zircon-type ZrSiO$_{4}$, copper hopping between interstitial positions, path: the lowest for long-range travel along one line, charge +1; PBEsol (remark: not checked against measurements); ΔP$_{min}$, lowest principal value of the transition-state elastic dipole tensor less the orientational average of the ground-state one (P > 0 for expansion): -0.2 eV; intermediate principal value of the saddle-point elastic dipole tensor relative to the orientation-averaged ground state (positive = expansive): 0.6 eV; highest principal value of the activation elastic dipole tensor (saddle point minus orientation-averaged ground state, positive for expansion): 0.8 eV
ZnO (zinc(II) oxide), vacancy-mediated gallium diffusion on the zinc sublattice, path: the lowest for long-range travel within one plane, charge -1; PBEsol (remark: a rival form or path lies close; not checked against measurements); ΔP$_{min}$, lowest principal value of the transition-state elastic dipole tensor less the orientational average of the ground-state one (P > 0 for expansion): -10.2 eV; intermediate principal value of the saddle-point elastic dipole tensor relative to the orientation-averaged ground state (positive = expansive): -4.3 eV; highest principal value of the activation elastic dipole tensor (saddle point minus orientation-averaged ground state, positive for expansion): -1.1 eV
alpha-quartz silicon dioxide [P3$_{2}$21, trigonal], arsenic hopping between interstitial positions, path: the lowest for long-range travel along one line, charge -1; r²SCAN (remark: a rival form or path lies close; depends on the cell's size; not checked against measurements); ΔP$_{min}$, lowest principal value of the transition-state elastic dipole tensor less the orientational average of the ground-state one (P > 0 for expansion): -7.9 eV; intermediate principal value of the saddle-point elastic dipole tensor relative to the orientation-averaged ground state (positive = expansive): -1.9 eV; highest principal value of the activation elastic dipole tensor (saddle point minus orientation-averaged ground state, positive for expansion): 8.7 eV
AlN (aluminum nitride), vacancy-mediated boron diffusion on the aluminum sublattice, path: the lowest for long-range travel within one plane, charge -3; HSE06 (remark: a rival form or path lies close; not checked against measurements); ΔP$_{min}$, lowest principal value of the transition-state elastic dipole tensor less the orientational average of the ground-state one (P > 0 for expansion): -9.3 eV; intermediate principal value of the saddle-point elastic dipole tensor relative to the orientation-averaged ground state (positive = expansive): 3.0 eV; highest principal value of the activation elastic dipole tensor (saddle point minus orientation-averaged ground state, positive for expansion): 8.2 eV
α-titanium, vacancy-mediated tungsten diffusion on the titanium sublattice, path: the lowest for long-range travel within one plane; RPBE (remark: a rival form or path lies close; the same calculation in PBEsol missed its lab check); ΔP$_{min}$, lowest principal value of the transition-state elastic dipole tensor less the orientational average of the ground-state one (P > 0 for expansion): -4.7 eV; intermediate principal value of the saddle-point elastic dipole tensor relative to the orientation-averaged ground state (positive = expansive): -3.5 eV; highest principal value of the activation elastic dipole tensor (saddle point minus orientation-averaged ground state, positive for expansion): 5.0 eV
4H-SiC [P63mc], Pt migration by the interstitial mechanism, path: the lowest for long-range travel within one plane, charge +2; HSE06 (remark: a rival form or path lies close; not checked against measurements); ΔP$_{min}$, lowest principal value of the transition-state elastic dipole tensor less the orientational average of the ground-state one (P > 0 for expansion): -12.1 eV; intermediate principal value of the saddle-point elastic dipole tensor relative to the orientation-averaged ground state (positive = expansive): 3.0 eV; highest principal value of the activation elastic dipole tensor (saddle point minus orientation-averaged ground state, positive for expansion): 8.0 eV
baddeleyite (zirconium dioxide), copper hopping between interstitial positions, path: the lowest for long-range travel within one plane, charge +1; PBEsol (remark: not checked against measurements); ΔP$_{min}$, lowest principal value of the transition-state elastic dipole tensor less the orientational average of the ground-state one (P > 0 for expansion): -2.3 eV; intermediate principal value of the saddle-point elastic dipole tensor relative to the orientation-averaged ground state (positive = expansive): 12.5 eV; highest principal value of the activation elastic dipole tensor (saddle point minus orientation-averaged ground state, positive for expansion): 16.0 eV
rock-salt TaC [Fm-3m], O migration by the interstitial mechanism, path: the lowest for long-range travel; r²SCAN (remark: not checked against measurements); ΔP$_{min}$, lowest principal value of the transition-state elastic dipole tensor less the orientational average of the ground-state one (P > 0 for expansion): -2.7 eV; intermediate principal value of the saddle-point elastic dipole tensor relative to the orientation-averaged ground state (positive = expansive): -0.6 eV; highest principal value of the activation elastic dipole tensor (saddle point minus orientation-averaged ground state, positive for expansion): -0.6 eV
Ru (ruthenium metal), carbon hopping between interstitial positions, path: the lowest for long-range travel along one line; RPBE (remark: a rival form or path lies close; the same calculation in PBEsol missed its lab check); ΔP$_{min}$, lowest principal value of the transition-state elastic dipole tensor less the orientational average of the ground-state one (P > 0 for expansion): -9.0 eV; intermediate principal value of the saddle-point elastic dipole tensor relative to the orientation-averaged ground state (positive = expansive): 10.1 eV; highest principal value of the activation elastic dipole tensor (saddle point minus orientation-averaged ground state, positive for expansion): 10.1 eV
Ge (germanium), tantalum hopping between interstitial positions, path: the lowest for long-range travel, charge +2; PBEsol (remark: the same calculation in r2SCAN missed its lab check); ΔP$_{min}$, lowest principal value of the transition-state elastic dipole tensor less the orientational average of the ground-state one (P > 0 for expansion): 5.3 eV; intermediate principal value of the saddle-point elastic dipole tensor relative to the orientation-averaged ground state (positive = expansive): 5.3 eV; highest principal value of the activation elastic dipole tensor (saddle point minus orientation-averaged ground state, positive for expansion): 9.2 eV
theta-aluminum oxide, magnesium hopping between interstitial positions, path: the lowest for long-range travel along one line, charge +2; HSE06 (remark: a rival form or path lies close; not checked against measurements); ΔP$_{min}$, lowest principal value of the transition-state elastic dipole tensor less the orientational average of the ground-state one (P > 0 for expansion): -2.5 eV; intermediate principal value of the saddle-point elastic dipole tensor relative to the orientation-averaged ground state (positive = expansive): 2.1 eV; highest principal value of the activation elastic dipole tensor (saddle point minus orientation-averaged ground state, positive for expansion): 5.5 eV
β-Si3N4 [P63/m], B migration by the interstitial mechanism, path: the lowest for long-range travel along one line, charge -1; PBEsol (remark: a rival form or path lies close; not checked against measurements); ΔP$_{min}$, lowest principal value of the transition-state elastic dipole tensor less the orientational average of the ground-state one (P > 0 for expansion): -19.9 eV; intermediate principal value of the saddle-point elastic dipole tensor relative to the orientation-averaged ground state (positive = expansive): 10.4 eV; highest principal value of the activation elastic dipole tensor (saddle point minus orientation-averaged ground state, positive for expansion): 24.3 eV
argutite (germania), vacancy-mediated silicon diffusion on the germanium sublattice, path: the lowest for long-range travel along one line, charge -4; HSE06 (remark: a rival form or path lies close; not checked against measurements); ΔP$_{min}$, lowest principal value of the transition-state elastic dipole tensor less the orientational average of the ground-state one (P > 0 for expansion): -3.6 eV; intermediate principal value of the saddle-point elastic dipole tensor relative to the orientation-averaged ground state (positive = expansive): 7.9 eV; highest principal value of the activation elastic dipole tensor (saddle point minus orientation-averaged ground state, positive for expansion): 22.3 eV
zinc-blende SiGe [F-43m], He migration by the interstitial mechanism, an ordered alloy, path: the lowest for long-range travel, charge 0; HSE06 (remark: a rival form or path lies close; not checked against measurements); ΔP$_{min}$, lowest principal value of the transition-state elastic dipole tensor less the orientational average of the ground-state one (P > 0 for expansion): -2.5 eV; intermediate principal value of the saddle-point elastic dipole tensor relative to the orientation-averaged ground state (positive = expansive): 3.2 eV; highest principal value of the activation elastic dipole tensor (saddle point minus orientation-averaged ground state, positive for expansion): 3.2 eV
bixbyite indium(III) oxide, vacancy-mediated nitrogen diffusion on the oxygen sublattice, path: the lowest for long-range travel, charge +1; r²SCAN (remark: a rival form or path lies close; not checked against measurements); ΔP$_{min}$, lowest principal value of the transition-state elastic dipole tensor less the orientational average of the ground-state one (P > 0 for expansion): 1.1 eV; intermediate principal value of the saddle-point elastic dipole tensor relative to the orientation-averaged ground state (positive = expansive): 3.8 eV; highest principal value of the activation elastic dipole tensor (saddle point minus orientation-averaged ground state, positive for expansion): 8.3 eV
polar orthorhombic hafnia [Pca2$_{1}$, orthorhombic], nickel hopping between interstitial positions, path: the lowest for long-range travel along one line, charge +2; HSE06 (remark: the supercell may bias an open shell's anisotropy; not checked against measurements); ΔP$_{min}$, lowest principal value of the transition-state elastic dipole tensor less the orientational average of the ground-state one (P > 0 for expansion): -12.3 eV; intermediate principal value of the saddle-point elastic dipole tensor relative to the orientation-averaged ground state (positive = expansive): -2.0 eV; highest principal value of the activation elastic dipole tensor (saddle point minus orientation-averaged ground state, positive for expansion): 12.6 eV
Mo [Im-3m], Al migration by the vacancy mechanism, path: the lowest for long-range travel, on Mo's site, paired with a vacancy of Mo; PBEsol (remark: a rival form or path lies close; this method missed its lab check); ΔP$_{min}$, lowest principal value of the transition-state elastic dipole tensor less the orientational average of the ground-state one (P > 0 for expansion): -5.0 eV; intermediate principal value of the saddle-point elastic dipole tensor relative to the orientation-averaged ground state (positive = expansive): 0.4 eV; highest principal value of the activation elastic dipole tensor (saddle point minus orientation-averaged ground state, positive for expansion): 2.5 eV
body-centered cubic tantalum metal, vacancy-mediated gold diffusion on the tantalum sublattice, path: the lowest for long-range travel; PBEsol (remark: this method missed its lab check); ΔP$_{min}$, lowest principal value of the transition-state elastic dipole tensor less the orientational average of the ground-state one (P > 0 for expansion): -0.4 eV; intermediate principal value of the saddle-point elastic dipole tensor relative to the orientation-averaged ground state (positive = expansive): 3.8 eV; highest principal value of the activation elastic dipole tensor (saddle point minus orientation-averaged ground state, positive for expansion): 3.8 eV
Rh (rhodium metal), vacancy-mediated manganese diffusion on the rhodium sublattice, path: the lowest for long-range travel; PBEsol (remark: a rival form or path lies close; this method missed its lab check); ΔP$_{min}$, lowest principal value of the transition-state elastic dipole tensor less the orientational average of the ground-state one (P > 0 for expansion): -0.4 eV; intermediate principal value of the saddle-point elastic dipole tensor relative to the orientation-averaged ground state (positive = expansive): 0.1 eV; highest principal value of the activation elastic dipole tensor (saddle point minus orientation-averaged ground state, positive for expansion): 10.8 eV
GaN (gallium(III) nitride), tantalum hopping between interstitial positions, path: the lowest for long-range travel within one plane, charge +2; r²SCAN (remark: a rival form or path lies close; the supercell may bias an open shell's anisotropy; not checked against measurements); ΔP$_{min}$, lowest principal value of the transition-state elastic dipole tensor less the orientational average of the ground-state one (P > 0 for expansion): -6.1 eV; intermediate principal value of the saddle-point elastic dipole tensor relative to the orientation-averaged ground state (positive = expansive): 0.9 eV; highest principal value of the activation elastic dipole tensor (saddle point minus orientation-averaged ground state, positive for expansion): 12.7 eV
GaAs (gallium(III) arsenide), silicon hopping between interstitial positions, path: the lowest for long-range travel, charge +2; r²SCAN (remark: this method missed its lab check); ΔP$_{min}$, lowest principal value of the transition-state elastic dipole tensor less the orientational average of the ground-state one (P > 0 for expansion): -7.5 eV; intermediate principal value of the saddle-point elastic dipole tensor relative to the orientation-averaged ground state (positive = expansive): -1.1 eV; highest principal value of the activation elastic dipole tensor (saddle point minus orientation-averaged ground state, positive for expansion): 14.8 eV
InP (indium(III) phosphide), aluminum hopping between interstitial positions, path: the lowest for long-range travel, charge +3; HSE06 (remark: the same calculation in r2SCAN missed its lab check); ΔP$_{min}$, lowest principal value of the transition-state elastic dipole tensor less the orientational average of the ground-state one (P > 0 for expansion): -5.9 eV; intermediate principal value of the saddle-point elastic dipole tensor relative to the orientation-averaged ground state (positive = expansive): -3.6 eV; highest principal value of the activation elastic dipole tensor (saddle point minus orientation-averaged ground state, positive for expansion): 0.5 eV
β-gallium(III) oxide, manganese hopping between interstitial positions, path: the lowest for long-range travel along one line, charge +3; HSE06 (remark: a rival form or path lies close; the supercell may bias an open shell's anisotropy; not checked against measurements); ΔP$_{min}$, lowest principal value of the transition-state elastic dipole tensor less the orientational average of the ground-state one (P > 0 for expansion): -5.0 eV; intermediate principal value of the saddle-point elastic dipole tensor relative to the orientation-averaged ground state (positive = expansive): -2.1 eV; highest principal value of the activation elastic dipole tensor (saddle point minus orientation-averaged ground state, positive for expansion): 2.7 eV